Calculated properties

[r²SCAN] interstitial H at the (011) twin boundary in C54 TiSi2, one solute atom per 1.13 nm², with a the shortest axis and c the longest (remark: not checked against measurements): ΔE_seg for the preferred segregation site, vs an interstitial site in bulk TiSi2 (<0 = bound) = -0.45 eV